Calculations on Ga4In2Mg (#65) with DFT (r2SCAN) yield an In quadrupolar coupling magnitude of 62.0 MHz and a highest In NQR frequency of 10.3 MHz.

Calculations on C14H20N2NiO8S2 (#2) with r2SCAN+rVV10 yield a me* (DOS) of 3.2 m0, a CB effective density of states at 300 K of 1.4e+20 cm^-3, a separation between the lowest conduction band and the next one of the same spin of 0.20 eV, an energy separation to the opposite-spin conduction band minimum of 0.01 eV, an effective mass of holes of 13 m0 and a density-of-states mass md* for holes of 7.7 m0.